Q: What does HSE06 on r2SCAN+rVV10 geometries give for a freestanding (011)-oriented monoclinic HfO$_{2}$ (P21/c) thin film with a thickness of 5 cation layers (bare) (remark: not checked against measurements)?
A: The surface energy σ (mean of both faces) is 1.76 J m-2, the energy with respect to the bulk monoclinic (P21/c) phase is 818.4 meV per cation and the abs. face-to-face vacuum-level offset is 0.62 eV.

Q: What does HSE06 give for a vacancy of Al in alpha-Al2O3 [R-3c] (charge +2, spin 3/2, about C1 symmetry, nucleus: O with 1 O at 1.48 Å and 2 Al at 2.07 to 2.08 Å, 2.71 Å from the atom with the most spin) (remark: a lower, rearranged state exists; the state is in doubt)?
A: The a$_{iso}$(¹⁷O) is -5.36 MHz, the ¹⁷O anisotropic hfi parameter (A∥ − a)/2 is -1.81 MHz, the e²qQ/h for ¹⁷O is -20.4 MHz, the EFG asymmetry parameter η is 0.25, the Voronoi atomic spin population ρ is 0.057 electrons and the s-projected spin magnetization within the atom's PAW sphere is 0.002 electrons.

Task: estimate the HSE06 ΔSCF on r2SCAN geometries result for an In atom (neighbours O at 2.02, 2.10, 2.20, 2.37 and 2.42 Å; nearest metal Zn at 3.15 Å; 2.07 Å from the defect) at an O vacancy (charge +2; the missing O was bonded to 2 In and 1 Zn; nearest metals In at 2.1 Å, In at 2.4 Å, Zn at 2.7 Å, Ga at 3.1 Å and Zn at 3.4 Å) in amorphous In-Ga-Zn-O (In:Ga:Zn = 2:1:2) (remark: not checked against measurements; a learned potential made the glass; without the cell's charged background, about 0.2 eV higher per unit of positive charge).
Answer: ΔBE(In 3d) relative to the In mean in the defect-free film 0.80 eV

Q: What does LAK on r2SCAN geometries give for an O atom (bonded to 1 In, 1 Ga and 1 Zn; 2.72 Å from the defect) at an O vacancy (charge +2; the missing O was bonded to 2 In, 1 Ga and 1 Zn; nearest metals Zn at 2.5 Å, In at 2.5 Å, Ga at 2.7 Å, In at 2.8 Å and Zn at 3.1 Å) in amorphous InGaZnO4 (remark: such values missed their lab check; a learned potential made the glass)?
A: The ¹⁷O quadrupolar coupling constant C_Q is 4.54 MHz.

Q: What does r2SCAN-D4//ωB97X-D3(BJ) give for Mo(C$_{2}$H$_{4}$)(CO)$_{3}$⁻ formation from gaseous Mo(C$_{2}$H$_{4}$)(CO)$_{4}$ by electron-induced dipolar dissociation with loss of CO⁺ (remark: not checked against measurements)?
A: The reaction threshold energy from thermochemistry at 0 K is 13.85 eV.

Q: What does one-shot HSE06 on r2SCAN+rVV10 orbitals and geometries give for a freestanding anatase (I41/amd) TiO$_{2}$ (100) slab with 4 cation layers (bare) (remark: not checked against measurements)?
A: The surface energy σ (mean of both faces) is 0.62 J m-2.

Task: estimate the transition-state theory on optB88-vdW//r2SCAN+rVV10 result for the reaction MoCl5 → MoCl4* + Cl* at a full inhibitor layer of butylphosphonic acid (bound by BuPO3H2 → PC4H10O3* + ½ H2; 5.9 per nm²), less one molecule per cell, on clean Mo(110) surface (1.54 nm² cell, gas at 10 Pa) (remark: not checked against measurements; a product has no bond to the surface, and might desorb; an unconfirmed saddle; each molecule is taken to wait as the bound ion; the inhibitors move aside, over an unknown barrier; the reference layer relaxed to a lower form; with estimated vibrations).
Answer: log k$_{b}$ (base 10, backward reaction, s⁻¹) at 400 °C 5.2

Q: What does HSE06-D3(BJ)//r2SCAN+rVV10 give for the reaction Cl* + H* → HCl(g) (recombinative desorption) at two bonded surface atoms (Ge-Cl and Ge-H) on Ge(110) surface with all other surface sites capped by H (1.36 nm² cell) (remark: not checked against measurements)?
A: The net reaction energy to the desorbed, separated products is 2.13 eV, the ΔE$_{rxn}$ (adsorbed products, before desorption) is 1.81 eV and the E$_{des}$ of the gaseous product is 0.32 eV.